Within PBEsol, VTaO4 (No. 109) (ε_biax = -1% in the (001) plane) is found to have a near-Fermi-level density of states (DOS, window half-width ≈ 0.4 eV) of 0.356 states/eV per atom, a spin polarization P close to the Fermi level of 93.14 %, a maximum local spin moment of 1.739 μ_B, a total energy per atom referenced to zero strain of 2.985 meV/atom and a ⟨σ_∥⟩ (tension positive) of -4.083 GPa.
W3MoSi8 (P2/m) was studied in PBEsol, where its near-Fermi-level density of states (DOS, window half-width ≈ 0.4 eV) equals 0.122 states/eV per atom, its Hill shear modulus equals 198.3 GPa and its Hill-averaged Young's modulus equals 461.9 GPa.
Within PBE+D3(BJ), Pt4S3Se3Te2 (No. 6) is found to have a near-Fermi-level density of states (DOS, window half-width ≈ 0.4 eV) of 0.244 states/eV per atom.
NbFe6Pb6 (P6/mmm) was studied in PBEsol, where its near-Fermi-level density of states (DOS, window half-width ≈ 0.4 eV) equals 0.834 states/eV per atom, its spin polarization P close to the Fermi level equals -38.07 % and its maximum local spin moment equals 2.444 μ_B.
Within PBEsol, Co6ZrVGe5 (No. 187) is found to have a near-Fermi-level density of states (DOS, window half-width ≈ 0.4 eV) of 0.786 states/eV per atom.
TiRuO4 (No. 113) (-1% strain applied along the [001] axis) was studied in AM05, where its near-Fermi-level density of states (DOS, window half-width ≈ 0.4 eV) equals 0.518 states/eV per atom.
CsFe2SiAs (I4mm) (no spin) was studied in SCAN, where its near-Fermi-level density of states (DOS, window half-width ≈ 0.4 eV) equals 0.957 states/eV per atom.
Within PBE, Ti3VO8 (No. 71) (+1% strain applied along the [010] axis) (remark: doubtful) is found to have a near-Fermi-level density of states (DOS, window half-width ≈ 0.4 eV) of 0.282 states/eV per atom and a spin polarization P close to the Fermi level of 90.65 %.